Calculations on scandium(III) sulfide (Fddd) with r²SCAN yield a mean vibrational wavenumber of the Sc sublattice of 210 cm^-1 and a mean vibrational wavenumber of the S sublattice of 242 cm^-1.
Calculations on Sr₃GeO₅ (P4/ncc) with r²SCAN yield a mean vibrational wavenumber of the Sr sublattice of 137 cm^-1, a mean vibrational wavenumber of the Ge sublattice of 304 cm^-1 and a mean vibrational wavenumber of the O sublattice of 385 cm^-1.
With r²SCAN, we obtain for In2TiO5 (Pnma) a mean vibrational wavenumber of the In sublattice of 161 cm^-1, a mean vibrational wavenumber of the Ti sublattice of 335 cm^-1 and a mean vibrational wavenumber of the O sublattice of 427 cm^-1.
Calculations on CaLaBiFeO₆ (Pc) with r2SCAN+U yield a DOS-weighted average phonon frequency ωav of 268 cm^-1, a first-moment Debye temperature of 515 K, a largest phonon DOS gap of 40 cm^-1, a ZPE of 49.9 meV atom⁻¹ and a specific heat at constant volume at 298 K of 0.394 J g⁻¹ K⁻¹.
With r2SCAN+U, we obtain for NiIr₂F₉ (nickel iridium fluoride) (P321) a mean vibrational wavenumber of the Ni sublattice of 186 cm^-1, a mean vibrational wavenumber of the Ir sublattice of 191 cm^-1 and a mean vibrational wavenumber of the F sublattice of 327 cm^-1.
With r2SCAN+rVV10, we obtain for CrAsS₃ (Pnma) a mean vibrational wavenumber of the Cr sublattice of 234 cm^-1, a mean vibrational wavenumber of the As sublattice of 149 cm^-1 and a mean vibrational wavenumber of the S sublattice of 261 cm^-1.
Calculations on Bi₂MgTe₄ (bismuth magnesium telluride) (R3̄m) with r2SCAN+rVV10 yield a mean vibrational wavenumber of the Bi sublattice of 71 cm^-1, a mean vibrational wavenumber of the Mg sublattice of 172 cm^-1 and a mean vibrational wavenumber of the Te sublattice of 91 cm^-1.
With r²SCAN, we obtain for TlPd₃O₄ (thallium palladium oxide) (Fm3̄m) a mean vibrational wavenumber of the Tl sublattice of 73 cm^-1, a mean vibrational wavenumber of the Pd sublattice of 200 cm^-1 and a mean vibrational wavenumber of the O sublattice of 505 cm^-1.
Calculations on rubidium tetrafluoroberyllate (Pnma) with r²SCAN yield a mean vibrational wavenumber of the Rb sublattice of 85 cm^-1, a mean vibrational wavenumber of the Be sublattice of 724 cm^-1 and a mean vibrational wavenumber of the F sublattice of 266 cm^-1.
With r²SCAN, we obtain for Ba₂IrO₆ (barium iridium oxide) (P6₃mc) a DOS-weighted average phonon frequency ωav of 298 cm^-1, a first-moment Debye temperature of 571 K, a largest phonon DOS gap of 60 cm^-1, a ZPE of 55.4 meV atom⁻¹ and a specific heat at constant volume at 298 K of 0.323 J g⁻¹ K⁻¹.
With r2SCAN+rVV10, we obtain for ordered FeSe₀.₅S₀.₅ (P4mm) a mean vibrational wavenumber of the Fe sublattice of 195 cm^-1, a mean vibrational wavenumber of the Se sublattice of 155 cm^-1 and a mean vibrational wavenumber of the S sublattice of 259 cm^-1.
With r²SCAN, we obtain for CaAs2 (P21/m) a mean vibrational wavenumber of the Ca sublattice of 167 cm^-1 and a mean vibrational wavenumber of the As sublattice of 144 cm^-1.
With r²SCAN, we obtain for lanthanum gallium garnet (Ia3̄d) a mean vibrational wavenumber of the La sublattice of 146 cm^-1, a mean vibrational wavenumber of the Ga sublattice of 236 cm^-1 and a mean vibrational wavenumber of the O sublattice of 430 cm^-1.
Calculations on ZnMoO4 (P2/c) with r²SCAN yield a mean vibrational wavenumber of the Zn sublattice of 162 cm^-1, a mean vibrational wavenumber of the Mo sublattice of 276 cm^-1 and a mean vibrational wavenumber of the O sublattice of 456 cm^-1.
Calculations on Cs₄Mg₃H₁₀ (cesium magnesium hydride) (Cmce) with r²SCAN yield a mean vibrational wavenumber of the Cs sublattice of 59 cm^-1, a mean vibrational wavenumber of the Mg sublattice of 237 cm^-1 and a mean vibrational wavenumber of the H sublattice of 816 cm^-1.
With r2SCAN+rVV10, we obtain for BiScSe3 (R3m) a mean vibrational wavenumber of the Bi sublattice of 80 cm^-1, a mean vibrational wavenumber of the Sc sublattice of 194 cm^-1 and a mean vibrational wavenumber of the Se sublattice of 132 cm^-1.
Calculations on Ba(OH)2·H2O (Pmc21) with r2SCAN+rVV10 yield a mean vibrational wavenumber of the Ba sublattice of 101 cm^-1, a mean vibrational wavenumber of the O sublattice of 331 cm^-1 and a mean vibrational wavenumber of the H sublattice of 1626 cm^-1.
Calculations on Ca2YSbO6 (R-3) with r²SCAN yield a mean vibrational wavenumber of the Ca sublattice of 202 cm^-1, a mean vibrational wavenumber of the Y sublattice of 205 cm^-1, a mean vibrational wavenumber of the Sb sublattice of 248 cm^-1 and a mean vibrational wavenumber of the O sublattice of 411 cm^-1.
Calculations on SrLaAl₃O₇ (strontium lanthanum aluminum oxide) (Cmm2) with r²SCAN yield a mean vibrational wavenumber of the Sr sublattice of 135 cm^-1, a mean vibrational wavenumber of the La sublattice of 131 cm^-1, a mean vibrational wavenumber of the Al sublattice of 488 cm^-1 and a mean vibrational wavenumber of the O sublattice of 456 cm^-1.
Calculations on Al₂TeSe₄ (I4/m) with r2SCAN+rVV10 yield a mean vibrational wavenumber of the Al sublattice of 303 cm^-1, a mean vibrational wavenumber of the Te sublattice of 93 cm^-1 and a mean vibrational wavenumber of the Se sublattice of 145 cm^-1.
With r²SCAN, we obtain for double perovskite La₂ZnRhO₆ a DOS-weighted average phonon frequency ωav of 294 cm^-1, a first-moment Debye temperature of 565 K, a largest phonon DOS gap of 35 cm^-1, a ZPE of 54.7 meV atom⁻¹ and a specific heat at constant volume at 298 K of 0.380 J g⁻¹ K⁻¹.
With r²SCAN, we obtain for barium azide (P2₁/m) a mean vibrational wavenumber of the Ba sublattice of 91 cm^-1 and a mean vibrational wavenumber of the N sublattice of 626 cm^-1.
Calculations on Cu₃MnSe₂S₂ (Cmm2) with r²SCAN yield a DOS-weighted average phonon frequency ωav of 184 cm^-1, a first-moment Debye temperature of 353 K, a largest phonon DOS gap of 50 cm^-1, a ZPE of 34.2 meV atom⁻¹ and a specific heat at constant volume at 298 K of 0.394 J g⁻¹ K⁻¹.
With r2SCAN+rVV10, we obtain for BaAuAs (barium gold arsenide) (P6₃/mmc) a DOS-weighted average phonon frequency ωav of 99 cm^-1, a first-moment Debye temperature of 189 K, a largest phonon DOS gap of 0 cm^-1, a ZPE of 18.3 meV atom⁻¹ and a specific heat at constant volume at 298 K of 0.179 J g⁻¹ K⁻¹.
With r2SCAN+rVV10, we obtain for TaS3 (P21/m) a mean vibrational wavenumber of the Ta sublattice of 147 cm^-1 and a mean vibrational wavenumber of the S sublattice of 278 cm^-1.
Calculations on NaSr3RhO6 (R-3c) with r²SCAN yield a mean vibrational wavenumber of the Na sublattice of 230 cm^-1, a mean vibrational wavenumber of the Sr sublattice of 140 cm^-1, a mean vibrational wavenumber of the Rh sublattice of 261 cm^-1 and a mean vibrational wavenumber of the O sublattice of 371 cm^-1.
With r²SCAN, we obtain for Na₂Tl₂B₁₀O₁₇ (C2/c) a mean vibrational wavenumber of the Na sublattice of 179 cm^-1, a mean vibrational wavenumber of the Tl sublattice of 39 cm^-1, a mean vibrational wavenumber of the B sublattice of 899 cm^-1 and a mean vibrational wavenumber of the O sublattice of 571 cm^-1.
With r²SCAN, we obtain for CsCl-type strontium sulfide a mean vibrational wavenumber of the Sr sublattice of 100 cm^-1 and a mean vibrational wavenumber of the S sublattice of 179 cm^-1.
Calculations on MnRhP (manganese rhodium phosphide) (P6̄2m) with r²SCAN yield a mean vibrational wavenumber of the Mn sublattice of 169 cm^-1, a mean vibrational wavenumber of the Rh sublattice of 151 cm^-1 and a mean vibrational wavenumber of the P sublattice of 299 cm^-1.
Calculations on Hf6Pd7Al16 (Fm-3m) with r²SCAN yield a mean vibrational wavenumber of the Hf sublattice of 113 cm^-1, a mean vibrational wavenumber of the Pd sublattice of 142 cm^-1 and a mean vibrational wavenumber of the Al sublattice of 286 cm^-1.
Calculations on Y3RhO6 (R-3) with r²SCAN yield a mean vibrational wavenumber of the Y sublattice of 197 cm^-1, a mean vibrational wavenumber of the Rh sublattice of 238 cm^-1 and a mean vibrational wavenumber of the O sublattice of 420 cm^-1.
With r²SCAN, we obtain for lead titanate (P2/c) a mean vibrational wavenumber of the Pb sublattice of 84 cm^-1, a mean vibrational wavenumber of the Ti sublattice of 378 cm^-1 and a mean vibrational wavenumber of the O sublattice of 375 cm^-1.